## clean (010) face of orthorhombic NiSi (Pnma, shortest axis b), Cl atom (bonded to Al, and to Ni of the surface) of intact adsorbed AlMeCl2, coverage 0.89 × 10¹⁴ cm⁻²
r2SCAN on r2SCAN+rVV10 geometries results
remark: the thin slab distorts; the surface is metastable, as it has a lower form; at best metastable, as a reacted form is lower
net Bader charge of the chlorine atom in the ground state: -0.76 e
Q_Bader of Cl (final state, incl. core-hole charge): -0.10 e
Bader electron gain ΔN of the adsorbate in response to core ionization (overestimates the transferred charge): 0.45

## clean (111) surface of iridium, Cl atom (in Cl3W; bonded to W) of the adsorbed product of the step WCl4* → WCl3* + Cl* (earlier: WCl5 dissociates at its bond to Cl), coverage 0.98 × 10¹⁴ cm⁻²
r2SCAN on r2SCAN+rVV10 geometries results
remark: the product may have lower forms; a charge-transfer final state, so the main line may lie higher
Q_Bader of Cl (final state, incl. core-hole charge): 0.03 e
Bader electron gain ΔN of the adsorbate in response to core ionization (overestimates the transferred charge): 0.90

## clean (111) surface of rhodium, Cl atom (in Cl2Si; bonded to Si) of reacted SiHCl3 (split into Cl2Si (on Rh), H (on Rh) and Cl (on Rh)), coverage 1.01 × 10¹⁴ cm⁻²
r2SCAN on r2SCAN+rVV10 geometries results
remark: other products may be lower
net Bader charge of the chlorine atom in the ground state: -0.74 e
Q_Bader of Cl (final state, incl. core-hole charge): -0.06 e
Bader electron gain ΔN of the adsorbate in response to core ionization (overestimates the transferred charge): 0.84

## uncovered (111) face of CoSi2 with a terminal silicon–cobalt–silicon trilayer, Cl atom (bonded to Sn; one of 2 alike) of intact adsorbed SnCl4, coverage 0.91 × 10¹⁴ cm⁻²
r2SCAN on r2SCAN+rVV10 geometries results
remark: partly dissociated, with a bond stretched by over 18%; at best metastable, as a reacted form is lower
net Bader charge of the chlorine atom in the ground state: -0.55 e
Q_Bader of Cl (final state, incl. core-hole charge): 0.04 e
Bader electron gain ΔN of the adsorbate in response to core ionization (overestimates the transferred charge): 0.62
spread of the Cl 2p3/2 initial-state shifts across like atoms (highest minus lowest): 0.08 eV

## Au (Fm-3m), Cl migration by the interstitial mechanism, at the highest saddle for diffusion in three dimensions, Cl next to 7 Au
r2SCAN results
partial charge on chlorine from Bader analysis: -0.39 e
chlorine atomic volume V from Bader partitioning: 15.4 Å^3

## (0001)-oriented β-Si3N4 with 6.0 F per nm² and 6.0 NH per nm², Cl atom (bonded to Al; one of 3 alike) of intact adsorbed AlCl3, coverage 0.67 × 10¹⁴ cm⁻²
r2SCAN on r2SCAN+rVV10 geometries results
net Bader charge of the chlorine atom in the ground state: -0.79 e
Q_Bader of Cl (final state, incl. core-hole charge): 0.04 e
Bader electron gain ΔN of the adsorbate in response to core ionization (overestimates the transferred charge): 0.06

## TaN (P-6m2), cleavage fracture on a (10-10) plane decorated with Cl_N substitutional defects, WC-type structure, 2.95 Cl per nm² or 1 per 4 primitive cells of the plane, neutral cell, cut between atomic planes 1.70 Å apart, with N outermost on one side and Ta on the other, with Cl in the crystal before cleaving
r2SCAN results
remark: r2SCAN probably overstates the clean faces' magnetism
partial charge on chlorine from Bader analysis: -1.05 e
shortest Cl-Ta interatomic distance: 2.337 angstrom
elongation along the sheet normal: 0.14 angstrom

## amorphous HfO2 with 6.7 F per nm², Cl atom (bonded to Mo; one of 2 alike) of intact adsorbed MoO2Cl2, coverage 0.84 per nm²
r2SCAN on r2SCAN+rVV10 geometries results
remark: one small patch, and a learned potential made the glass; the surface is metastable, as it has a lower form; at best metastable, as a reacted form is lower
net Bader charge of the chlorine atom in the ground state: -0.42 e
spread of the Cl 2p3/2 initial-state shifts across like atoms (highest minus lowest): 0.17 eV

## clean (110) surface of molybdenum, Cl atom (in Cl2W; bonded to W) of reacted WCl6 (split into Cl2W (on Mo) and 4 × Cl (on Mo)), coverage 0.89 × 10¹⁴ cm⁻²
r2SCAN on r2SCAN+rVV10 geometries results
remark: other products may be lower
net Bader charge of the chlorine atom in the ground state: -0.58 e
Q_Bader of Cl (final state, incl. core-hole charge): 0.00 e
Bader electron gain ΔN of the adsorbate in response to core ionization (overestimates the transferred charge): 0.90

## W(110)-(2×1)-O (θ = 1/2, 3-fold hollow sites), Cl atom (bonded to 3 W of the surface) of reacted HfCl4 (split into Cl3Hf (on O and W) and Cl (on W)), coverage 0.88 × 10¹⁴ cm⁻²
r2SCAN on r2SCAN+rVV10 geometries results
remark: other products may be lower
net Bader charge of the chlorine atom in the ground state: -0.54 e
Q_Bader of Cl (final state, incl. core-hole charge): -0.04 e
Bader electron gain ΔN of the adsorbate in response to core ionization (overestimates the transferred charge): 0.53

## uncovered (100) face of Si0.5Ge0.5, reconstructed into asymmetric dimers with primitive (2×2) periodicity, Cl atom (bonded to Si, and to Si of the surface) of intact adsorbed Si2Cl6, coverage 0.82 × 10¹⁴ cm⁻²
r2SCAN on r2SCAN+rVV10 geometries results
remark: one random arrangement of the alloy; at best metastable, as a reacted form is lower
net Bader charge of the chlorine atom in the ground state: -0.74 e
Q_Bader of Cl (final state, incl. core-hole charge): -0.09 e
Bader electron gain ΔN of the adsorbate in response to core ionization (overestimates the transferred charge): 0.25

## hydroxylated wz-ZnO(0001) (5.6 μ-OH nm⁻²), Cl atom (in ClF2; bonded to 2 F, and to O of the surface) of reacted ClF3 (split into ClF2 (on O and Zn) and F (on Zn)), coverage 0.92 × 10¹⁴ cm⁻²
r2SCAN on r2SCAN+rVV10 geometries results
remark: the slab has an unscreened polarization field; other products may be lower
net Bader charge of the chlorine atom in the ground state: 1.12 e